Relaxed structures from a DFT study of these cases:
- H2O adsorbed on a full inhibitor layer of 3-hexyne (bound by hexyne → C6H9* + H*; 2.6 per nm²) on bare C54-TiSi2(001)
- the reaction C6H9* + H2O → hexyne + OH* at a full inhibitor layer of 3-hexyne (bound by hexyne → C6H9* + H*; 2.6 per nm²) on bare C54-TiSi2(001)

They can include metastable forms and reference structures, such as a clean host or a free molecule. Learned potentials proposed many of the starting structures, and made any amorphous part.

A slab (C24H42OSi64Ti32), relaxed in r2SCAN+rVV10 with the first 48 atoms held:
163
Lattice="12.5473 0 0 -1.763 12.492 0 0 0 27.5" pbc="T T F"
Si 4.962 0.254 6
Ti 2.242 0.781 6
Si 12.07 1.307 6
Si 9.447 1.816 6
Ti 6.727 2.342 6
Si 4.008 2.869 6
Si 1.384 3.377 6
Ti 11.212 3.904 6
Si 8.493 4.43 6
Si 5.869 4.939 6
Ti 3.15 5.465 6
Si 0.43 5.992 6
Si 10.354 6.5 6
Ti 7.634 7.027 6
Si 4.915 7.553 6
Si 2.292 8.062 6
Ti -0.428 8.588 6
Si 9.4 9.115 6
Si 6.776 9.623 6
Ti 4.057 10.15 6
Si 1.338 10.676 6
Si -1.286 11.184 6
Ti 8.542 11.711 6
Si 5.822 12.238 6
Ti 0 0 8.127
Si 9.828 0.527 8.127
Si 7.204 1.035 8.127
Ti 4.485 1.562 8.127
Si 1.765 2.088 8.127
Si 11.689 2.596 8.127
Ti 8.97 3.123 8.127
Si 6.25 3.65 8.127
Si 3.627 4.158 8.127
Ti 0.907 4.684 8.127
Si 10.735 5.211 8.127
Si 8.112 5.719 8.127
Ti 5.392 6.246 8.127
Si 2.673 6.773 8.127
Si 0.049 7.281 8.127
Ti 9.877 7.808 8.127
Si 7.158 8.334 8.127
Si 4.534 8.842 8.127
Ti 1.815 9.369 8.127
Si -0.905 9.896 8.127
Si 9.019 10.404 8.127
Ti 6.299 10.931 8.127
Si 3.58 11.457 8.127
Si 0.956 11.965 8.127
Si 3.519 0.513 10.243
Ti 10.761 1.562 10.248
Si -0.001 3.664 10.243
Si 9.916 4.207 10.248
Si 4.45 5.164 10.23
Si 1.807 5.719 10.237
Ti 0.023 10.915 10.247
Ti 6.26 0.029 10.327
Si 0.888 1.016 10.253
Si 8.007 2.134 10.308
Si 5.393 2.609 10.326
Ti 2.66 3.121 10.265
Ti 7.19 4.694 10.349
Ti -0.854 6.253 10.266
Si 8.952 6.763 10.328
Si 6.363 7.232 10.322
Ti 3.613 7.796 10.259
Si 0.933 8.338 10.279
Si 10.847 8.838 10.253
Ti 8.099 9.356 10.285
Si 5.388 9.876 10.279
Si 2.773 10.354 10.309
Si 9.844 11.478 10.29
Si 7.211 11.971 10.287
Si 3.917 6.301 12.244
Si 3.004 1.673 12.315
Ti 0.386 2.28 12.35
Si 10.399 3.018 12.265
Si -0.295 4.85 12.35
Si -0.352 12.237 12.342
Si 11.026 0.29 12.419
Ti 8.431 0.798 12.434
Si 8.026 3.498 12.439
Si 2.156 4.469 12.407
Ti 1.411 7.045 12.396
Si 11.329 7.694 12.398
Si 8.935 8.117 12.374
Si 0.395 9.593 12.375
Ti 10.413 10.221 12.408
Si 7.762 10.691 12.405
Si 4.919 11.144 12.376
Ti 2.222 11.631 12.436
Si 5.391 1.21 12.503
Ti 4.66 3.797 12.488
Ti 9.652 5.526 12.499
Si 6.289 5.843 12.462
Ti 6.02 8.601 12.476
Si 3.424 9.023 12.498
H 5.644 11.988 13.536
H 6.985 9.918 13.578
H 4.938 0.08 13.666
C 12.31 0.725 13.747
H 3.052 4.022 13.679
C 7.469 2.337 13.754
C 2.081 8.651 13.767
C 6.022 2.317 13.887
C 6.764 6.975 13.897
C 8.102 7.466 13.902
C 1.43 9.969 13.875
C -1.442 11.875 13.86
H 9.141 1.042 14.328
H -0.001 2.805 14.353
H 1.753 6.564 14.364
H 4.793 6.784 14.601
O 10.03 5.196 14.685
C 5.674 7.419 14.671
C 1.707 11.012 14.741
C -0.109 1.777 14.82
C 8.414 1.808 14.797
C 5.273 2.984 14.826
H 10.936 5.512 14.813
C 1.943 7.591 14.827
C 10.848 10.927 14.826
H 0.972 11.805 14.839
H 4.22 2.726 14.922
H -1.039 10.071 14.92
H 9.76 8.232 15.02
H 9.136 2.567 15.123
H 2.018 1.561 15.163
H 9.463 5.768 15.222
C 8.691 8.054 15.183
H 2.888 7.397 15.346
H -0.136 7.957 15.305
H 8.276 9.052 15.337
H 11.51 1.907 15.39
H 3.662 10.452 15.432
H 8.938 11.625 15.53
H 6.872 4.152 15.648
H 7.061 0.348 15.651
C 1.094 1.6 15.746
C 0.815 7.825 15.829
H 6.341 9.139 15.848
C 2.761 10.944 15.808
C 5.839 3.883 15.883
C 5.633 8.314 15.881
C 9.86 11.186 15.928
C 7.787 1.09 15.986
H 5.258 4.806 15.961
H 4.638 8.752 15.967
H 3.039 11.945 16.14
H 1.026 0.678 16.323
H 7.724 6.449 16.336
H 1.17 2.439 16.441
H 0.996 8.72 16.425
H 0.721 6.973 16.506
C 8.491 7.216 16.465
H 9.604 10.271 16.461
H 8.556 0.576 16.568
H 7.278 1.794 16.642
H 2.423 10.387 16.691
H 10.247 11.89 16.676
H 9.416 6.731 16.797
H 5.805 7.752 16.809
H 5.821 3.412 16.873
H 8.175 7.841 17.302

A slab (C24H42OSi64Ti32), relaxed in r2SCAN+rVV10 with the first 48 atoms held:
163
Lattice="12.5473 0 0 -1.763 12.492 0 0 0 27.5" pbc="T T F"
Si 4.962 0.254 6
Ti 2.242 0.781 6
Si 12.07 1.307 6
Si 9.447 1.816 6
Ti 6.727 2.342 6
Si 4.008 2.869 6
Si 1.384 3.377 6
Ti 11.212 3.904 6
Si 8.493 4.43 6
Si 5.869 4.939 6
Ti 3.15 5.465 6
Si 0.43 5.992 6
Si 10.354 6.5 6
Ti 7.634 7.027 6
Si 4.915 7.553 6
Si 2.292 8.062 6
Ti -0.428 8.588 6
Si 9.4 9.115 6
Si 6.776 9.623 6
Ti 4.057 10.15 6
Si 1.338 10.676 6
Si -1.286 11.184 6
Ti 8.542 11.711 6
Si 5.822 12.238 6
Ti 0 0 8.127
Si 9.828 0.527 8.127
Si 7.204 1.035 8.127
Ti 4.485 1.562 8.127
Si 1.765 2.088 8.127
Si 11.689 2.596 8.127
Ti 8.97 3.123 8.127
Si 6.25 3.65 8.127
Si 3.627 4.158 8.127
Ti 0.907 4.684 8.127
Si 10.735 5.211 8.127
Si 8.112 5.719 8.127
Ti 5.392 6.246 8.127
Si 2.673 6.773 8.127
Si 0.049 7.281 8.127
Ti 9.877 7.808 8.127
Si 7.158 8.334 8.127
Si 4.534 8.842 8.127
Ti 1.815 9.369 8.127
Si -0.905 9.896 8.127
Si 9.019 10.404 8.127
Ti 6.299 10.931 8.127
Si 3.58 11.457 8.127
Si 0.956 11.965 8.127
Si 3.519 0.512 10.243
Ti 10.764 1.559 10.244
Si 0.004 3.658 10.239
Si 4.448 5.166 10.232
Si 1.804 5.717 10.236
Si 10.835 8.851 10.243
Ti 0.023 10.919 10.244
Ti 6.259 0.028 10.329
Si 0.891 1.015 10.253
Si 8.005 2.132 10.31
Si 5.393 2.609 10.327
Ti 2.661 3.121 10.266
Si 9.918 4.196 10.262
Ti 7.191 4.691 10.35
Ti -0.853 6.252 10.271
Si 8.951 6.765 10.323
Si 6.362 7.23 10.322
Ti 3.612 7.796 10.258
Si 0.936 8.342 10.277
Ti 8.094 9.359 10.289
Si 5.387 9.876 10.279
Si 2.775 10.357 10.307
Si 9.84 11.482 10.293
Si 7.214 11.974 10.287
Si 3.92 6.307 12.247
Si 3 1.672 12.317
Ti 0.387 2.275 12.35
Si 10.387 2.978 12.287
Si -0.297 4.823 12.337
Si -0.353 12.233 12.345
Si 11.025 0.304 12.425
Ti 8.428 0.797 12.441
Si 8.02 3.499 12.45
Si 2.156 4.478 12.406
Ti 1.41 7.046 12.388
Si 11.322 7.729 12.365
Si 8.925 8.115 12.369
Si 0.398 9.602 12.368
Ti 10.408 10.22 12.409
Si 7.752 10.695 12.412
Si 4.926 11.141 12.376
Ti 2.223 11.631 12.437
Si 5.383 1.212 12.505
Ti 4.652 3.798 12.489
Ti 9.649 5.54 12.491
Si 6.289 5.836 12.46
Ti 6.022 8.6 12.478
Si 3.421 9.021 12.495
H 5.637 11.99 13.538
H 7.001 9.901 13.591
H 4.932 0.083 13.67
H 3.048 4.026 13.681
C 12.323 0.72 13.75
C 7.458 2.34 13.767
C 2.076 8.646 13.762
C 6.007 2.323 13.888
C 6.786 6.955 13.894
C 8.145 7.396 13.897
C 1.428 9.965 13.873
C -1.441 11.865 13.86
H 9.094 0.999 14.355
H 0.057 2.792 14.369
H 1.757 6.556 14.356
H 4.814 6.811 14.609
H 10.316 4.263 14.676
O 10.018 5.186 14.667
C 5.715 7.42 14.679
C 1.707 11.002 14.744
C -0.074 1.764 14.829
C 8.37 1.769 14.817
C 5.253 2.982 14.829
C 1.932 7.585 14.821
C 10.832 10.913 14.818
H 0.973 11.795 14.847
H 4.201 2.722 14.92
H -1.069 10.044 14.908
H 9.833 8.077 15.026
H 9.173 5.213 15.137
H 2.046 1.509 15.172
H 9.108 2.496 15.186
C 8.759 7.939 15.186
H 2.875 7.399 15.348
H -0.161 7.899 15.278
H 11.546 1.9 15.403
H 8.373 8.946 15.357
H 3.664 10.44 15.426
H 8.95 11.673 15.527
H 6.967 0.332 15.621
H 6.847 4.141 15.671
C 1.124 1.56 15.756
C 0.79 7.808 15.809
H 6.433 9.126 15.842
C 2.76 10.918 15.81
C 5.81 3.876 15.895
C 5.705 8.318 15.886
C 9.845 11.177 15.919
C 7.706 1.048 15.983
H 5.235 4.802 15.97
H 4.721 8.778 15.981
H 3.03 11.914 16.166
H 1.038 0.637 16.328
H 7.699 6.395 16.331
H 0.944 8.719 16.389
H 9.54 10.256 16.414
H 1.214 2.395 16.454
H 0.71 6.966 16.499
C 8.537 7.087 16.451
H 8.451 0.503 16.567
H 7.203 1.752 16.644
H 9.43 6.517 16.711
H 2.424 10.339 16.679
H 10.256 11.832 16.698
H 5.876 7.756 16.813
H 5.782 3.402 16.883
H 8.302 7.713 17.313

A slab (C24H40Si64Ti32), relaxed in r2SCAN+rVV10 with the first 48 atoms held:
160
Lattice="12.5473 0 0 -1.763 12.492 0 0 0 27.5" pbc="T T F"
Si 4.962 0.254 6
Ti 2.242 0.781 6
Si 12.07 1.307 6
Si 9.447 1.816 6
Ti 6.727 2.342 6
Si 4.008 2.869 6
Si 1.384 3.377 6
Ti 11.212 3.904 6
Si 8.493 4.43 6
Si 5.869 4.939 6
Ti 3.15 5.465 6
Si 0.43 5.992 6
Si 10.354 6.5 6
Ti 7.634 7.027 6
Si 4.915 7.553 6
Si 2.292 8.062 6
Ti -0.428 8.588 6
Si 9.4 9.115 6
Si 6.776 9.623 6
Ti 4.057 10.15 6
Si 1.338 10.676 6
Si -1.286 11.184 6
Ti 8.542 11.711 6
Si 5.822 12.238 6
Ti 0 0 8.127
Si 9.828 0.527 8.127
Si 7.204 1.035 8.127
Ti 4.485 1.562 8.127
Si 1.765 2.088 8.127
Si 11.689 2.596 8.127
Ti 8.97 3.123 8.127
Si 6.25 3.65 8.127
Si 3.627 4.158 8.127
Ti 0.907 4.684 8.127
Si 10.735 5.211 8.127
Si 8.112 5.719 8.127
Ti 5.392 6.246 8.127
Si 2.673 6.773 8.127
Si 0.049 7.281 8.127
Ti 9.877 7.808 8.127
Si 7.158 8.334 8.127
Si 4.534 8.842 8.127
Ti 1.815 9.369 8.127
Si -0.905 9.896 8.127
Si 9.019 10.404 8.127
Ti 6.299 10.931 8.127
Si 3.58 11.457 8.127
Si 0.956 11.965 8.127
Si 9.914 4.196 10.241
Si 1.814 5.714 10.235
Ti 3.614 7.793 10.248
Si 10.843 8.846 10.239
Ti 0.024 10.92 10.246
Ti 6.261 0.028 10.329
Si 3.515 0.516 10.25
Si 0.885 1.012 10.262
Ti 10.757 1.562 10.265
Si 8.006 2.13 10.312
Si 5.393 2.616 10.33
Ti 2.662 3.125 10.272
Si 0.006 3.665 10.256
Ti 7.197 4.688 10.343
Si 4.435 5.181 10.25
Ti -0.848 6.248 10.254
Si 8.956 6.79 10.309
Si 6.36 7.232 10.314
Si 0.937 8.336 10.272
Ti 8.094 9.342 10.291
Si 5.389 9.875 10.274
Si 2.77 10.356 10.304
Si 9.842 11.474 10.285
Si 7.215 11.955 10.292
Si 2.997 1.681 12.331
Si 10.415 3.056 12.301
Si 3.958 6.355 12.284
Si 11.023 0.262 12.418
Ti 8.423 0.784 12.44
Ti 0.379 2.266 12.361
Si 8.042 3.496 12.442
Si 2.153 4.478 12.409
Si -0.316 4.85 12.372
Ti 9.618 5.567 12.411
Si 6.321 5.846 12.447
Ti 1.416 7.041 12.387
Si 11.334 7.69 12.351
Si 8.945 8.153 12.424
Si 0.403 9.589 12.366
Ti 10.421 10.214 12.401
Si 7.761 10.64 12.419
Si 4.93 11.133 12.37
Ti 2.226 11.629 12.442
Si -0.347 12.228 12.361
Si 5.39 1.211 12.499
Ti 4.657 3.795 12.504
Ti 5.966 8.577 12.458
Si 3.396 9.014 12.467
H 5.645 11.978 13.537
H 6.969 9.851 13.566
H 4.939 0.086 13.667
H 3.057 4.033 13.678
C 12.298 0.692 13.75
C 7.468 2.34 13.757
C 8.392 7.075 13.848
C 2.075 8.633 13.754
C 6.021 2.322 13.885
C 6.959 6.902 13.875
C 1.439 9.955 13.873
C -1.441 11.843 13.863
H 9.131 1.035 14.335
H 0.074 2.764 14.368
H 1.787 6.546 14.358
H 10.379 5.286 14.716
H 5.027 7.054 14.712
C 6.03 7.475 14.738
C -0.134 1.743 14.823
C 8.407 1.805 14.801
C 5.251 2.96 14.828
C 1.963 7.575 14.819
H -1.08 9.981 14.832
C 10.796 10.833 14.753
C 1.744 10.976 14.754
H 4.204 2.676 14.907
H 1.032 11.788 14.87
H 10.06 7.743 15.046
H 9.135 2.559 15.128
C 9.192 7.082 15.147
H 1.939 1.382 15.326
H 11.455 1.933 15.324
H 2.921 7.4 15.324
H -0.121 7.874 15.314
C 9.685 5.672 15.484
H 3.626 10.221 15.458
H 8.99 11.708 15.515
H 8.851 4.973 15.566
H 7.046 0.358 15.66
H 6.797 4.176 15.685
H 7.163 9.021 15.738
C 0.979 1.49 15.838
C 0.839 7.791 15.828
C 2.799 10.841 15.814
C 9.747 10.978 15.815
C 5.774 3.865 15.9
C 6.314 8.36 15.915
C 7.777 1.095 15.993
H 5.159 4.766 15.979
H 8.605 7.454 15.99
H 9.247 10.025 16.001
H 5.447 8.988 16.134
H 3.198 11.817 16.094
H 0.793 0.578 16.404
H 10.251 5.655 16.42
H 0.996 8.703 16.404
H 1.059 2.324 16.537
H 0.779 6.949 16.52
H 8.541 0.578 16.577
H 7.273 1.806 16.646
H 2.404 10.376 16.725
H 6.524 7.778 16.823
H 10.167 11.309 16.774
H 5.758 3.384 16.885

A slab (C18H32OSi64Ti32), relaxed in r2SCAN+rVV10 with the first 48 atoms held:
147
Lattice="12.5473 0 0 -1.763 12.492 0 0 0 27.5" pbc="T T F"
Si 4.962 0.254 6
Ti 2.242 0.781 6
Si 12.07 1.307 6
Si 9.447 1.816 6
Ti 6.727 2.342 6
Si 4.008 2.869 6
Si 1.384 3.377 6
Ti 11.212 3.904 6
Si 8.493 4.43 6
Si 5.869 4.939 6
Ti 3.15 5.465 6
Si 0.43 5.992 6
Si 10.354 6.5 6
Ti 7.634 7.027 6
Si 4.915 7.553 6
Si 2.292 8.062 6
Ti -0.428 8.588 6
Si 9.4 9.115 6
Si 6.776 9.623 6
Ti 4.057 10.15 6
Si 1.338 10.676 6
Si -1.286 11.184 6
Ti 8.542 11.711 6
Si 5.822 12.238 6
Ti 0 0 8.127
Si 9.828 0.527 8.127
Si 7.204 1.035 8.127
Ti 4.485 1.562 8.127
Si 1.765 2.088 8.127
Si 11.689 2.596 8.127
Ti 8.97 3.123 8.127
Si 6.25 3.65 8.127
Si 3.627 4.158 8.127
Ti 0.907 4.684 8.127
Si 10.735 5.211 8.127
Si 8.112 5.719 8.127
Ti 5.392 6.246 8.127
Si 2.673 6.773 8.127
Si 0.049 7.281 8.127
Ti 9.877 7.808 8.127
Si 7.158 8.334 8.127
Si 4.534 8.842 8.127
Ti 1.815 9.369 8.127
Si -0.905 9.896 8.127
Si 9.019 10.404 8.127
Ti 6.299 10.931 8.127
Si 3.58 11.457 8.127
Si 0.956 11.965 8.127
Si 9.905 4.192 10.22
Si 1.845 5.718 10.246
Si 8.957 6.782 10.247
Ti 6.25 0.029 10.331
Si 3.501 0.535 10.259
Si 0.876 1.016 10.276
Ti 10.75 1.574 10.287
Si 8 2.12 10.296
Si 5.394 2.621 10.332
Ti 2.66 3.143 10.282
Si -0.005 3.677 10.268
Ti 7.195 4.676 10.286
Si 4.472 5.179 10.256
Ti -0.86 6.245 10.273
Si 6.344 7.25 10.331
Ti 3.638 7.79 10.279
Si 0.923 8.332 10.288
Si 10.813 8.825 10.258
Ti 8.091 9.364 10.279
Si 5.402 9.858 10.283
Si 2.762 10.372 10.292
Ti 0.011 10.911 10.266
Si 9.845 11.467 10.296
Si 7.197 11.983 10.27
Si 2.983 1.718 12.345
Si 10.369 3.101 12.293
Si 4.1 6.353 12.293
Si 8.642 7.967 12.327
Si 11.004 0.234 12.419
Ti 8.407 0.795 12.423
Ti 0.364 2.273 12.373
Si 7.944 3.524 12.431
Si 2.195 4.49 12.436
Si -0.319 4.88 12.411
Ti 9.534 5.53 12.373
Si 6.724 5.95 12.44
Ti 1.439 7.043 12.406
Si 11.247 7.63 12.37
Si 3.344 9.109 12.408
Si 0.359 9.588 12.398
Ti 10.342 10.149 12.444
Si 7.71 10.704 12.394
Si 4.926 11.156 12.376
Ti 2.211 11.647 12.431
Si -0.368 12.212 12.384
Si 5.369 1.228 12.496
Ti 4.754 3.839 12.527
Ti 5.977 8.6 12.669
H 5.609 12.016 13.55
H 7.135 9.971 13.644
H 4.941 0.084 13.662
C 12.281 0.681 13.746
C 7.46 2.317 13.748
H 3.113 4.039 13.684
C 2.09 8.656 13.731
C 6.02 2.326 13.901
C 1.406 9.955 13.891
C -1.46 11.829 13.87
H 9.154 1.062 14.318
H 1.952 6.549 14.322
H 0.035 2.756 14.377
O 5.594 8.38 14.494
C 10.735 10.812 14.74
C -0.174 1.731 14.823
C 8.424 1.819 14.788
C 2.105 7.584 14.784
H -1.148 9.955 14.833
C 1.732 10.967 14.77
H 4.22 2.703 14.942
C 5.273 2.962 14.86
H 1.033 11.79 14.893
H 9.134 2.596 15.099
H 3.109 7.459 15.207
H 5.965 8.907 15.205
H 11.407 1.913 15.31
H 1.893 1.385 15.356
H 0.041 7.794 15.411
H 3.595 10.151 15.468
H 8.942 11.73 15.483
H 7.102 0.352 15.672
H 6.86 4.134 15.714
C 2.808 10.831 15.808
C 9.665 10.965 15.782
C 0.924 1.479 15.852
C 5.823 3.864 15.922
C 1.034 7.73 15.862
H 9.124 10.027 15.929
C 7.819 1.108 15.992
H 5.24 4.788 15.978
H 3.256 11.8 16.035
H 0.738 0.558 16.405
H 1.045 6.868 16.532
H 1.197 8.63 16.454
H 8.599 0.613 16.574
H 7.306 1.813 16.644
H 0.985 2.305 16.562
H 2.408 10.434 16.749
H 10.073 11.257 16.758
H 5.775 3.401 16.914

A slab (C18H32OSi64Ti32), relaxed in r2SCAN+rVV10 with the first 48 atoms held:
147
Lattice="12.5473 0 0 -1.763 12.492 0 0 0 27.5" pbc="T T F"
Si 4.962 0.254 6
Ti 2.242 0.781 6
Si 12.07 1.307 6
Si 9.447 1.816 6
Ti 6.727 2.342 6
Si 4.008 2.869 6
Si 1.384 3.377 6
Ti 11.212 3.904 6
Si 8.493 4.43 6
Si 5.869 4.939 6
Ti 3.15 5.465 6
Si 0.43 5.992 6
Si 10.354 6.5 6
Ti 7.634 7.027 6
Si 4.915 7.553 6
Si 2.292 8.062 6
Ti -0.428 8.588 6
Si 9.4 9.115 6
Si 6.776 9.623 6
Ti 4.057 10.15 6
Si 1.338 10.676 6
Si -1.286 11.184 6
Ti 8.542 11.711 6
Si 5.822 12.238 6
Ti 0 0 8.127
Si 9.828 0.527 8.127
Si 7.204 1.035 8.127
Ti 4.485 1.562 8.127
Si 1.765 2.088 8.127
Si 11.689 2.596 8.127
Ti 8.97 3.123 8.127
Si 6.25 3.65 8.127
Si 3.627 4.158 8.127
Ti 0.907 4.684 8.127
Si 10.735 5.211 8.127
Si 8.112 5.719 8.127
Ti 5.392 6.246 8.127
Si 2.673 6.773 8.127
Si 0.049 7.281 8.127
Ti 9.877 7.808 8.127
Si 7.158 8.334 8.127
Si 4.534 8.842 8.127
Ti 1.814 9.369 8.127
Si -0.905 9.896 8.127
Si 9.019 10.404 8.127
Ti 6.299 10.93 8.127
Si 3.58 11.457 8.127
Si 0.956 11.965 8.127
Si 9.904 4.183 10.215
Si 1.847 5.722 10.241
Si 8.966 6.758 10.229
Si 3.515 0.525 10.256
Si 0.885 1.008 10.273
Ti 10.769 1.575 10.261
Si 8.009 2.103 10.308
Si 5.401 2.611 10.333
Ti 2.666 3.143 10.279
Si 0.002 3.677 10.263
Ti 7.195 4.665 10.283
Si 4.465 5.19 10.267
Ti -0.86 6.242 10.276
Si 6.343 7.246 10.321
Ti 3.628 7.787 10.262
Si 0.907 8.342 10.294
Si 10.813 8.831 10.276
Ti 8.095 9.369 10.294
Si 5.395 9.86 10.284
Si 2.769 10.368 10.303
Ti 0.015 10.911 10.268
Si 9.831 11.484 10.329
Si 7.227 11.975 10.268
Ti 6.267 0.008 10.36
Si 2.988 1.711 12.327
Si 10.36 3.075 12.279
Si 4.133 6.404 12.308
Si 8.626 7.914 12.292
Si 10.972 0.283 12.418
Ti 0.357 2.269 12.365
Si 7.944 3.524 12.431
Si 2.196 4.503 12.426
Si -0.319 4.869 12.406
Ti 9.544 5.513 12.365
Si 6.752 5.956 12.433
Ti 1.437 7.045 12.404
Si 11.236 7.619 12.386
Si 3.354 9.098 12.415
Si 0.319 9.6 12.416
Si 7.661 10.722 12.42
Si 5.053 11.127 12.442
Ti 2.215 11.643 12.439
Si -0.362 12.211 12.385
Ti 8.406 0.778 12.473
Si 5.371 1.226 12.508
Ti 4.75 3.842 12.524
Ti 10.247 10.116 12.497
Ti 5.946 8.585 12.631
H 8.662 10.214 13.616
H 5.485 12.138 13.635
H 4.922 0.096 13.671
C 12.278 0.701 13.74
H 3.114 4.05 13.675
C 2.085 8.646 13.73
C 7.461 2.341 13.764
C 6.019 2.339 13.905
C 1.415 9.952 13.885
C -1.417 11.863 13.889
H 0.011 2.794 14.329
H 1.934 6.543 14.326
H 9.129 1.058 14.359
O 6.031 8.637 14.475
C -0.175 1.772 14.797
C 8.422 1.852 14.809
C 2.086 7.579 14.788
C 10.854 10.882 14.81
C 1.761 10.959 14.766
H 4.21 2.7 14.935
C 5.259 2.974 14.856
H -1.033 10.019 14.862
H 1.074 11.789 14.903
H 9.154 2.622 15.084
H 6.16 9.375 15.074
H 3.084 7.444 15.226
H 1.901 1.438 15.308
H 11.412 1.956 15.294
H 0.019 7.793 15.397
H 3.622 10.118 15.443
H 6.82 4.183 15.706
H 9.117 11.811 15.666
H 7.067 0.461 15.763
C 0.942 1.566 15.817
C 2.844 10.802 15.795
C 5.788 3.894 15.914
C 1.008 7.732 15.857
C 9.85 11.038 15.912
C 7.822 1.196 16.046
H 5.186 4.805 15.964
H 3.305 11.764 16.026
H 9.316 10.103 16.091
H 0.761 0.68 16.425
H 1.166 8.637 16.443
H 1.022 2.43 16.478
H 1.014 6.876 16.534
H 8.598 0.684 16.62
H 7.356 1.937 16.692
H 2.45 10.399 16.735
H 5.748 3.436 16.908
H 10.331 11.317 16.858

A slab (C24H40Si64Ti32), relaxed in r2SCAN+rVV10 with the first 48 atoms held:
160
Lattice="12.5473 0 0 -1.763 12.492 0 0 0 27.5" pbc="T T F"
Si 4.962 0.254 6
Ti 2.242 0.781 6
Si 12.07 1.307 6
Si 9.447 1.816 6
Ti 6.727 2.342 6
Si 4.008 2.869 6
Si 1.384 3.377 6
Ti 11.212 3.904 6
Si 8.493 4.43 6
Si 5.869 4.939 6
Ti 3.15 5.465 6
Si 0.43 5.992 6
Si 10.354 6.5 6
Ti 7.634 7.027 6
Si 4.915 7.553 6
Si 2.292 8.062 6
Ti -0.428 8.588 6
Si 9.4 9.115 6
Si 6.776 9.623 6
Ti 4.057 10.15 6
Si 1.338 10.676 6
Si -1.286 11.184 6
Ti 8.542 11.711 6
Si 5.822 12.238 6
Ti 0 0 8.127
Si 9.828 0.527 8.127
Si 7.204 1.035 8.127
Ti 4.485 1.562 8.127
Si 1.765 2.088 8.127
Si 11.689 2.596 8.127
Ti 8.97 3.123 8.127
Si 6.25 3.65 8.127
Si 3.627 4.158 8.127
Ti 0.907 4.684 8.127
Si 10.735 5.211 8.127
Si 8.112 5.719 8.127
Ti 5.392 6.246 8.127
Si 2.673 6.773 8.127
Si 0.049 7.281 8.127
Ti 9.877 7.808 8.127
Si 7.158 8.334 8.127
Si 4.534 8.842 8.127
Ti 1.815 9.369 8.127
Si -0.905 9.896 8.127
Si 9.019 10.404 8.127
Ti 6.299 10.931 8.127
Si 3.58 11.457 8.127
Si 0.956 11.965 8.127
Si 9.914 4.196 10.241
Si 4.436 5.182 10.25
Si 1.814 5.714 10.235
Ti 3.613 7.793 10.248
Si 10.842 8.846 10.24
Ti 0.025 10.92 10.246
Ti 6.261 0.028 10.331
Si 3.515 0.516 10.25
Si 0.884 1.012 10.261
Ti 10.757 1.562 10.265
Si 8.005 2.128 10.312
Si 5.393 2.616 10.329
Ti 2.661 3.126 10.272
Si 0.005 3.666 10.257
Ti 7.196 4.688 10.343
Ti -0.847 6.247 10.254
Si 8.956 6.789 10.309
Si 6.36 7.233 10.315
Si 0.937 8.337 10.273
Ti 8.094 9.342 10.292
Si 5.386 9.874 10.272
Si 2.77 10.357 10.305
Si 9.843 11.473 10.285
Si 7.218 11.956 10.29
Si 2.996 1.683 12.329
Si 10.416 3.056 12.302
Si 3.958 6.356 12.284
Si 11.028 0.263 12.416
Ti 8.425 0.781 12.441
Ti 0.379 2.266 12.361
Si 8.042 3.494 12.442
Si 2.151 4.478 12.409
Si -0.319 4.851 12.372
Ti 9.615 5.565 12.412
Si 6.323 5.848 12.445
Ti 1.416 7.041 12.387
Si 11.332 7.687 12.35
Si 8.946 8.149 12.424
Si 0.401 9.589 12.367
Ti 10.419 10.214 12.404
Si 7.753 10.642 12.418
Si 4.937 11.133 12.37
Ti 2.224 11.629 12.442
Si -0.348 12.229 12.363
Si 5.386 1.211 12.499
Ti 4.656 3.795 12.504
Ti 5.965 8.579 12.461
Si 3.394 9.015 12.467
H 5.639 11.984 13.542
H 6.975 9.845 13.57
H 4.935 0.086 13.667
H 3.056 4.034 13.677
C 12.299 0.694 13.752
C 7.466 2.333 13.754
C 8.391 7.076 13.85
C 2.076 8.632 13.755
C 6.018 2.322 13.883
C 6.959 6.901 13.877
C 1.438 9.953 13.872
C -1.444 11.843 13.865
H 9.131 1.036 14.341
H 0.077 2.765 14.369
H 1.782 6.545 14.355
H 10.371 5.28 14.71
H 5.025 7.053 14.711
C 6.029 7.472 14.739
C -0.131 1.745 14.825
C 8.405 1.804 14.803
C 5.251 2.964 14.826
C 1.963 7.572 14.818
H -1.082 9.986 14.841
C 10.789 10.833 14.755
C 1.743 10.975 14.752
H 4.203 2.682 14.906
H 1.029 11.785 14.87
H 10.063 7.74 15.043
H 9.129 2.562 15.129
C 9.193 7.082 15.147
H 1.942 1.375 15.323
H 11.46 1.936 15.327
H 2.922 7.393 15.319
H -0.118 7.882 15.32
C 9.684 5.671 15.482
H 3.63 10.228 15.456
H 8.962 11.684 15.495
H 8.848 4.975 15.572
H 7.045 0.357 15.666
H 6.8 4.177 15.684
H 7.162 9.016 15.741
C 0.984 1.49 15.836
C 0.843 7.789 15.831
C 2.798 10.843 15.813
C 9.734 10.976 15.811
C 5.776 3.866 15.9
C 6.313 8.354 15.919
C 7.774 1.098 15.996
H 5.163 4.768 15.981
H 8.61 7.457 15.991
H 9.254 10.017 16.014
H 5.446 8.981 16.14
H 3.192 11.82 16.097
H 0.795 0.581 16.408
H 10.257 5.653 16.414
H 1.008 8.696 16.412
H 1.071 2.327 16.532
H 0.779 6.943 16.518
H 8.539 0.585 16.583
H 7.268 1.811 16.646
H 2.406 10.373 16.723
H 6.524 7.77 16.825
H 10.144 11.336 16.764
H 5.76 3.384 16.884
